Simulation summary

monoclinic gallium(III) oxide, Ni_Ga center, charge -1, spin 1, on the Ga site with 6 O at a mean 2.00 Å, about Cs symmetry, nucleus: O with 2 Ga at 1.80 Å and 1 Ni at 2.01 Å, 2.01 Å from the atom with the most spin; PBEsol on HSE06 geometries; isotropic part of the ¹⁷O hyperfine tensor: -34.8 MHz; uniaxial hyperfine constant b of the oxygen-17 nucleus (A∥ = a + 2b): -4.22 MHz; ¹⁷O quadrupole coupling constant: 6.67 MHz; spin density integrated over the atom's Voronoi cell: 0.047 electrons
gas-phase dissociative ionization e⁻ + Ni(EtCp)F → NiF⁺ + EtCp + 2 e⁻; B2GP-PLYP-D3(BJ)//ωB97X-D3(BJ) (remark: not checked against measurements); 0 K thermochemical limit for the reaction: 12.74 eV
tetragonal Ir2ZnB2 (I4/mmm), geometry optimized at the r²SCAN level; HSE06; (ρ₀λ)_a, constant mean free path: 31.5 ×10⁻¹⁶ Ω m²; product of bulk resistivity and electron mean free path for current along c, with constant mean free path: 228 ×10⁻¹⁶ Ω m²; resistivity-mean free path product ρλ in the constant-λ approximation (from the orientationally averaged conductivity): 44.2 ×10⁻¹⁶ Ω m²
amorphous Ga-Zn mixed oxide with a molar Ga-to-Zn ratio of 1:2, H atom (neighbours Zn at 1.85 Å (which has 4 O), Zn at 1.86 Å (4 O); nearest O at 2.37 and 2.47 Å) with the most spin in its sphere at interstitial H (charge 0; as H on metal; nearest metals Zn at 1.9 Å, Zn at 1.9 Å, Zn at 2.8 Å, Ga at 2.9 Å and Ga at 3.4 Å); r2SCAN (remark: a learned potential made the glass; the structure isn't a minimum in HSE06; this form is never the stable one in HSE06); isotropic hyperfine coupling a_iso(¹H): 910 MHz; A_min(¹H) (hyperfine principal value of smallest magnitude): 908 MHz; ¹H A-tensor principal value (middle by absolute value): 909 MHz; largest-magnitude principal value of the ¹H hyperfine tensor: 913 MHz
monoclinic hafnia, Mo_i center, most favourable atomic arrangement for each defect charge; r2SCAN (remark: the supercell may bias an open shell's anisotropy; not checked against measurements); change in formation energy per unit tensile biaxial strain in the (001) plane for charge state +2 with the Fermi level at the valence band maximum: -78 meV/%; formation energy strain slope, uniaxial tension ∥ [100], q = +2, E_F − E_VBM = 0: 54 meV/%
bare Mo(110) surface, reaction Hf(MeCp)2Me(OMe) → Hf(MeCp)2(OMe)* + Me* (Hf(MeCp)2Me(OMe) = methoxo(methyl)bis(methylcyclopentadienyl)hafnium), at a gas pressure of 10 Pa, in a 1.12 nm² simulation cell; transition-state theory on optB88-vdW//r2SCAN+rVV10 (remark: r2SCAN+rVV10 missed its lab check on sticking probabilities; crowded by its periodic images; the adsorbed molecule has a nearly broken bond; with estimated vibrations); activation energy of the reaction from the adsorbed state, from the local Arrhenius slope at 250 °C: 0.89 eV; log10 of the surface reaction rate constant relative to the adsorbed state, k in s⁻¹, T = 250 °C: 3.9
In-Ga-Zn oxide (amorphous, 1:1:4 metal atomic ratio), O atom (neighbours Ga at 1.82 Å (which has 4 O), Zn at 1.92 Å (4 O), In at 2.19 Å (6 O)), quenched sample no. 2, free of defects, convolved with a 1 eV broadening function, energies calibrated on the observed peak of ZnO; r2SCAN with half a core hole (remark: such values missed their lab check; a learned potential made the glass); O K-edge onset energy (σ = 0.25 Mb): 531.81 eV; O K-edge XAS centroid (528–548 eV): 538.59 eV; photon energy of the 1st of 3 absorption maxima at the oxygen K edge: 534.4 eV; energy of the 2nd of 3 maxima in the oxygen K-edge X-ray absorption spectrum: 536.6 eV; oxygen K-edge NEXAFS peak position (3rd peak out of 3): 538.6 eV
bare Cu(111), reaction Hf(OtBu)4 → Hf(OtBu)3* + OtBu* (Hf(OtBu)4 = tetrakis(tert-butoxo)hafnium) at a full inhibitor layer of ethanol (bound by EtOH → C2H5O* + ½ H2; 4.7 per nm²), less one molecule per cell,, 1.48 nm² cell; rev-vdW-DF2//r2SCAN+rVV10 (remark: not checked against measurements; includes a rearrangement of the surface; the inhibitors move aside, over an unknown barrier); apparent activation energy relative to the separated reactants: 0.86 eV; activation energy from the adsorbed state: 1.64 eV; inhibitor-induced shift in transition-state energy (inhibited minus uninhibited surface, each at its best site): 1.21 eV
cubic yttria, V_O-V_O, most favourable atomic arrangement for each defect charge; r2SCAN (remark: a doubtful electronic state; not checked against measurements); (1+/0) defect level above the top of the valence band: 3.85 eV; pressure derivative of the (+1/0) level position above the valence-band maximum: 3 meV/GPa; d[E_C − ε(+1/0)]/dP: 24 meV/GPa
amorphous Si3N4 with 4.3 NH2 and 4.3 NH per nm², carrying the product of Ru(chd)(CO)3 → Ru(chd)(CO)2* + CO, H2 adsorbed, 1.16 nm² of surface per supercell; transition-state theory on r2SCAN+rVV10 (remark: not checked against measurements; one patch of a glass that a learned potential made; the slab has a lower form); activation energy for molecular desorption from the Arrhenius equation at 250 °C: 0.10 eV; log10 of the prefactor of molecular desorption in s⁻¹ at 250 °C: 13.1; log10 k_des (k_des in s⁻¹) for desorption of the intact molecule at 150 °C: 12.0; log10 k_des (k_des in s⁻¹) for desorption of the intact molecule at 250 °C: 12.2; log10 k_des (k_des in s⁻¹) for desorption of the intact molecule at 350 °C: 12.3; log10 k_des (k_des in s⁻¹) for desorption of the intact molecule at 450 °C: 12.4
the reaction CH3OH* → CH3* + OH* on Rh(111) precovered with 1.9 acac per nm², 1.57 nm² cell, acac: acetylacetonate; harmonic transition-state theory on r2SCAN+rVV10//rev-vdW-DF2 (remark: the same calculation in rev-vdW-DF2 missed its lab check on clean surfaces' barriers; the slab's lower magnetic state isn't used); log10 of the forward rate constant in s⁻¹ at 200 °C: -6.5; log10 of the forward rate constant in s⁻¹ at 300 °C: -3.1; log10 of the forward rate constant in s⁻¹ at 400 °C: -0.7; log10 of the reverse rate coefficient in s⁻¹ per surface site at 300 °C, for unit coverages of the reacting species: -5.1; log10 of the probability of reaction per impinging gas molecule at 300 °C, provided the layer does not block it: -10.5
vacuum-separated ZrO2 (001) slab containing 8 cation planes and constructed from the non-centrosymmetric orthorhombic structure (space group Pca2_1), polar c axis, bare surfaces, positive and negative faces defined by the polarization before relaxation; r2SCAN+rVV10 (remark: this method missed its lab check; the film left that phase as it relaxed, and what it became depends on the search); interlayer relaxation between cation layers 1 and 2 relative to the bulk (numbered from the positive polar surface): 4.9 %; interlayer relaxation between cation layers 2 and 3 relative to the bulk (numbered from the positive polar surface): 4.7 %; interlayer relaxation between cation layers 3 and 4 relative to the bulk (numbered from the positive polar surface): 4.3 %; interlayer relaxation between cation layers 4 and 5 relative to the bulk (numbered from the positive polar surface): 4.3 %; interlayer relaxation between cation layers 5 and 6 relative to the bulk (numbered from the positive polar surface): 4.5 %; interlayer relaxation between cation layers 6 and 7 relative to the bulk (numbered from the positive polar surface): 4.0 %